{"compound": "Nb_Mo in free-standing monolayer 2H-MoS2 under 2% biaxial compressive strain", "method": "r2SCAN+rVV10", "remark": "such values missed their lab check", "E(0/1-) - E_VBM [eV]": 0.49, "E_CBM - E(0/1-) [eV]": 1.53, "ε(0/-1) − E_vac [eV]": -5.61}
{"compound": "a-In-Ga-O (cation ratio In:Ga = 2:1)", "system": "O atom (bonded to 3 In and 1 Ga; 2.69 Å from the defect) at interstitial H (charge -1; as a hydroxyl; nearest metals In at 2.4 Å, In at 2.6 Å, In at 2.7 Å, In at 2.8 Å and Ga at 3.1 Å)", "method": "DFT (r2SCAN)", "remark": "such values missed their lab check; a learned potential made the glass; metals trap two of the electrons, and in HSE06 such forms are almost never as stable as charge +1; the sign means little, as η is near 1", "¹⁷O quadrupolar coupling constant C_Q [MHz]": 1.04, "EFG asymmetry parameter η": 0.93}